Calculated properties

With r2SCAN meta-GGA, we obtain for SrZn₂N₂ (strontium zinc nitride) (P-3m1, trigonal) a density of 6.10 g/cm³, an energy above competing phases of -5 meV/atom and a cohesive energy of 3.29 eV/atom. With r2SCAN meta-GGA, we obtain for BaCuScS3 (Cmcm) a density of 4.43 g/cm³, an energy above competing phases of -67 meV/atom and a cohesive energy of 5.03 eV/atom. Calculations on the Cu-Sn-Bi compound CuSn₂Bi₃ (P3m1, trigonal) with r²SCAN+rVV10 yield a density of 8.68 g/cm³, an energy above competing phases of 54 meV/atom, a cohesive energy of 3.07 eV/atom and a states at Fermi level of 0.24 per eV per atom. Calculations on Bi3NiO6 (P-1) with r²SCAN+U+rVV10 yield a density of 9.27 g/cm³ and an energy above competing phases of 24 meV/atom. Calculations on GaAlO₃ (gallium aluminum oxide) (R-3, rhombohedral) (ISPIN = 1) with r²SCAN+U yield a density of 5.30 g/cm³. With r2SCAN meta-GGA, we obtain for Ba₂SrAl₂N₄ (barium strontium aluminum nitride) (Pnma, orthorhombic) a density of 5.11 g/cm³, an energy above competing phases of 8 meV/atom and a cohesive energy of 4.72 eV/atom. With r²SCAN+rVV10, we obtain for LiHg₂FeTe₄ (lithium mercury iron telluride) (I-42m, tetragonal) a density of 6.40 g/cm³ and a cohesive energy of 2.53 eV/atom. With r2SCAN meta-GGA, we obtain for Na₄Ni₂O₃ (sodium nickel oxide) (Pmm2, orthorhombic) a density of 3.35 g/cm³, an energy above competing phases of 351 meV/atom and a cohesive energy of 3.33 eV/atom. Calculations on Fe₂W₂O₉ (iron tungsten oxide) (C2/c, monoclinic) with r²SCAN+U yield a density of 6.98 g/cm³ and an energy above competing phases of 35 meV/atom. Calculations on Th₂FeRuC₂H₂ (Pmmm, orthorhombic) with r2SCAN meta-GGA yield a density of 9.99 g/cm³, an energy above competing phases of 50 meV/atom, a cohesive energy of 5.73 eV/atom and a states at Fermi level of 0.20 per eV per atom. With r2SCAN meta-GGA, we obtain for Cu₂Ga₅O₂N (R3m, rhombohedral) a density of 6.75 g/cm³, an energy above competing phases of 163 meV/atom, a cohesive energy of 3.97 eV/atom and a states at Fermi level of 0.14 per eV per atom. Calculations on Sc₃Sn₄B (scandium tin boride) (C2, monoclinic) with r2SCAN meta-GGA yield a density of 6.02 g/cm³, an energy above competing phases of 90 meV/atom, a cohesive energy of 4.43 eV/atom and a states at Fermi level of 0.46 per eV per atom.